Simulation summary

Q: What does LDA give for TaNb5Bi6 (space group No. 8)?
A: The volume is 22 Å3/atom.